With DFT (r2SCAN), we obtain for Na5InS4 (P21/m) an average Bader charge of Na of 0.85 e, an average Bader charge of In of 1.27 e and an average Bader charge of S of -1.38 e.
With DFT (r2SCAN), we obtain for PaRh2Pt (P4/mmm, #123) an average Bader charge of Pa of 1.72 e, an average Bader charge of Rh of -0.44 e and an average Bader charge of Pt of -0.84 e.
Calculations on Mg3Pd12In (P4/mmm) with DFT (r2SCAN) yield an average Bader charge of Mg of 1.62 e, an average Bader charge of Pd of -0.48 e and an average Bader charge of In of 0.85 e.
With r2SCAN+rVV10, we obtain for AgCd2GaTe4 (I-42m, #121) an average Bader charge of Ag of 0.16 e, an average Bader charge of Cd of 0.59 e, an average Bader charge of Ga of 0.74 e and an average Bader charge of Te of -0.52 e.
With r2SCAN+rVV10, we obtain for Ag6SeCl12 (R-3) an average Bader charge of Ag of 0.73 e, an average Bader charge of Se of 1.24 e and an average Bader charge of Cl of -0.47 e.
With DFT (r2SCAN), we obtain for Nd2Cu2Cd (P4/mbm, #127) an average Bader charge of Nd of 1.34 e, an average Bader charge of Cu of -0.99 e and an average Bader charge of Cd of -0.70 e.
Calculations on MnFeNi6 (P4/mmm) with DFT (r2SCAN) yield an average Bader charge of Mn of 0.68 e, an average Bader charge of Fe of 0.52 e and an average Bader charge of Ni of -0.20 e.
Calculations on Ti2MnCo5B2 (P4/mbm, #127) with DFT (r2SCAN) yield an average Bader charge of Ti of 1.52 e, an average Bader charge of Mn of 0.42 e, an average Bader charge of Co of -0.47 e and an average Bader charge of B of -0.56 e.
With DFT (r2SCAN), we obtain for Y5In (Cm, #8) an average Bader charge of Y of 0.43 e and an average Bader charge of In of -1.90 e.
With DFT (r2SCAN), we obtain for Mg3Zn3Ga (C2/m, #12) an average Bader charge of Mg of 1.51 e, an average Bader charge of Zn of -1.12 e and an average Bader charge of Ga of -1.17 e.
With DFT (r2SCAN), we obtain for Mg2SiO4 (P-3m1) an average Bader charge of Mg of 1.76 e, an average Bader charge of Si of 3.29 e and an average Bader charge of O of -1.71 e.
With DFT (r2SCAN), we obtain for Rb6ZrF12 (R-3, #148) an average Bader charge of Rb of 0.91 e, an average Bader charge of Zr of 2.87 e and an average Bader charge of F of -0.70 e.
Calculations on TlAg2RuBr8 (P2/m, #10) with r2SCAN+rVV10 yield an average Bader charge of Tl of 1.05 e, an average Bader charge of Ag of 0.54 e, an average Bader charge of Ru of 0.89 e and an average Bader charge of Br of -0.38 e.
Calculations on Ti6Pd5Sb (Cmmm) with DFT (r2SCAN) yield an average Bader charge of Ti of 1.21 e, an average Bader charge of Pd of -1.28 e and an average Bader charge of Sb of -0.86 e.
Calculations on La2CoSi3 (P6/mmm, #191) with DFT (r2SCAN) yield an average Bader charge of La of 1.47 e, an average Bader charge of Co of -0.69 e and an average Bader charge of Si of -0.75 e.
With r2SCAN+rVV10, we obtain for C4H4N4O (P21/c) an average Bader charge of C of 0.71 e, an average Bader charge of H of 0.17 e, an average Bader charge of O of -0.54 e and an average Bader charge of N of -0.74 e.